crystal & symmetry & case & method & result \\
\hline
AlN & P63mc & Sc on Al's site at the threading edge (a-type) dislocation, Burgers vector 1/3⟨11-20⟩, line along [0001], glide plane (1-100), core structure: 4 ring, one defect per 10.0 Å of line & r2SCAN & d$_{NN}$(Sc), bulk, q = 0 2.04 Å; Löwdin charge of Sc in the bulk, charge state 0 1.18 e; relaxation volume in the bulk, charge state 0 7.1 Å3 \\
gallium nitride & P6$_{3}$mc & Sc_Ga at an a-type edge threading dislocation, Burgers vector 1/3⟨11-20⟩, line along [0001], glide plane (1-100), core structure: 5/7 ring, one defect per 10.4 Å of line & r2SCAN & d$_{NN}$(Sc), bulk, q = 0 2.06 Å; Löwdin charge of Sc in the bulk, charge state 0 1.21 e; relaxation volume in the bulk, charge state 0 5.7 Å3 \\
Ta & Im-3m & Sc on Ta's site at the 1/2⟨111⟩ screw dislocation, Burgers vector 1/2⟨111⟩, line along ⟨111⟩, one defect per 8.5 Å of line & PBEsol & distance between Sc and its closest neighboring atom at the core 2.82 Å; net charge of Sc at the dislocation core from Löwdin population analysis 0.27 e; distance from the dislocation core center to the most stable site 1.5 Å; percentage excess in Voronoi volume at its preferred site in the pristine core 2.5 % \\